Computed values

titanium at a Σ = 19 (331)[1-10] symmetrical tilt boundary in an fcc copper bicrystal (area per solute atom of 1.11 nm²) was studied in GGA-PBEsol (remark: the same calculation in r2SCAN missed its lab check), where its ΔE_seg for the most stable segregation site, bulk Cu substitutional reference (negative = attractive) equals -0.36 eV.